## single Ti adatom at an A step (with a square microfacet) of Pd(111)
transition-state theory on PBEsol results
remark: the same calculation in r2SCAN+rVV10 missed its lab check on barriers; the adatom is metastable, as it's lower once it enters or rearranges the surface
single-path rate of terrace migration by hopping at 25 °C: 3.2e+10 s⁻¹
single-path rate of terrace migration by hopping at 100 °C: 8.5e+10 s⁻¹

## single Bi atom adsorbed at a close-packed step of Au(100)
transition-state theory on PBEsol with r2SCAN+rVV10's prefactor results
remark: the same calculation in r2SCAN+rVV10 missed its lab check on barriers
single-path rate of terrace migration by hopping at 25 °C: 0.0082 s⁻¹
single-path rate of terrace migration by hopping at 100 °C: 6.1 s⁻¹
single-path rate of terrace migration by hopping at 250 °C: 11000 s⁻¹
single-path rate of terrace migration by hopping at 400 °C: 750000 s⁻¹

## single Mn atom adsorbed at a close-packed step of Al(100)
transition-state theory on r2SCAN+rVV10 results
remark: this method missed its lab check on barriers; the adatom is metastable, as it's lower once it enters or rearranges the surface
single-path rate of terrace migration by hopping at 25 °C: 12 s⁻¹
single-path rate of terrace migration by hopping at 100 °C: 2600 s⁻¹
single-path rate of terrace migration by hopping at 250 °C: 1.2e+06 s⁻¹
single-path rate of terrace migration by hopping at 400 °C: 3.4e+07 s⁻¹

## a single Sn adatom at a close-packed step of V(110)
transition-state theory on RPBE with PBEsol's prefactor results
remark: the same calculation in r2SCAN+rVV10 missed its lab check on barriers; only a scale, as the barrier is under 3 kT
single-path rate of terrace migration by hopping at 25 °C: 5.1e+10 s⁻¹
single-path rate of terrace migration by hopping at 100 °C: 9.2e+10 s⁻¹
single-path rate of terrace migration by hopping at 250 °C: 1.8e+11 s⁻¹
single-path rate of terrace migration by hopping at 400 °C: 2.6e+11 s⁻¹

## a single Sn adatom at an A step (with a square microfacet) of Ir(111)
transition-state theory on RPBE with r2SCAN+rVV10's prefactor results
remark: the same calculation in r2SCAN+rVV10 missed its lab check on barriers
single-path rate of terrace migration by hopping at 25 °C: 1e+10 s⁻¹
single-path rate of terrace migration by hopping at 100 °C: 2.8e+10 s⁻¹

## single Au adatom at an A step (with a square microfacet) of Rh(111)
transition-state theory on r2SCAN+rVV10 with PBEsol's prefactor results
remark: this method missed its lab check on barriers; the slab's magnetism may be an artefact
single-path rate of terrace migration by hopping at 25 °C: 6.1e+09 s⁻¹
single-path rate of terrace migration by hopping at 100 °C: 1.7e+10 s⁻¹

## single Ni adatom at an A step (with a square microfacet) of Ag(111)
transition-state theory on r2SCAN+rVV10 results
remark: this method missed its lab check on barriers; functionals disagree on its spin
single-path rate of terrace migration by hopping at 25 °C: 9.9e+10 s⁻¹

## a single Rh adatom at a close-packed step of Ni(100)
transition-state theory on r2SCAN+rVV10 with RPBE's prefactor results
remark: this method missed its lab check on barriers
single-path rate of terrace migration by hopping at 25 °C: 0.00063 s⁻¹
single-path rate of terrace migration by hopping at 100 °C: 0.89 s⁻¹
single-path rate of terrace migration by hopping at 250 °C: 3400 s⁻¹
single-path rate of terrace migration by hopping at 400 °C: 340000 s⁻¹

## single Hf adatom at an A step (with a square microfacet) of Pt(111)
transition-state theory on PBEsol results
remark: the same calculation in r2SCAN+rVV10 missed its lab check on barriers; the adatom is metastable, as it's lower once it enters or rearranges the surface
single-path rate of terrace migration by hopping at 25 °C: 2e+09 s⁻¹
single-path rate of terrace migration by hopping at 100 °C: 8.4e+09 s⁻¹
single-path rate of terrace migration by hopping at 250 °C: 4.2e+10 s⁻¹
single-path rate of terrace migration by hopping at 400 °C: 1e+11 s⁻¹

## a single Pd adatom at an A step (with a square microfacet) of Co(0001)
transition-state theory on RPBE results
remark: the same calculation in r2SCAN+rVV10 missed its lab check on barriers
single-path rate of terrace migration by hopping at 25 °C: 2e+10 s⁻¹
single-path rate of terrace migration by hopping at 100 °C: 4.8e+10 s⁻¹

## single Sb adatom at a triangular-microfacet step edge (B step) on the (0001) face of Hf
transition-state theory on PBEsol results
remark: the same calculation in r2SCAN+rVV10 missed its lab check on barriers
single-path rate of terrace migration by hopping at 25 °C: 3.9e+10 s⁻¹
single-path rate of terrace migration by hopping at 100 °C: 8.4e+10 s⁻¹

## single Bi adatom at an A step (with a square microfacet) of Ru(0001)
transition-state theory on r2SCAN+rVV10 with PBEsol's prefactor results
remark: this method missed its lab check on barriers; the slab's magnetism may be an artefact; only a scale, as the barrier is under 3 kT
single-path rate of terrace migration by hopping at 400 °C: 9.4e+10 s⁻¹

## a single Re adatom at a B step (with a triangular microfacet) of Re(0001)
transition-state theory on RPBE with r2SCAN+rVV10's prefactor results
remark: the same calculation in r2SCAN+rVV10 missed its lab check on barriers
single-path rate of terrace migration by hopping at 25 °C: 8700 s⁻¹
single-path rate of terrace migration by hopping at 100 °C: 440000 s⁻¹
single-path rate of terrace migration by hopping at 250 °C: 3.8e+07 s⁻¹
single-path rate of terrace migration by hopping at 400 °C: 4.4e+08 s⁻¹